RPBE predicts that PtAl$_{2}$ [Fm$\bar{3}$m] (fluorite-type structure, in tension along [110], other stresses relaxed) (remark: past the first instability in r2SCAN) has a true tensile stress at 17.5% strain of 20.1 GPa.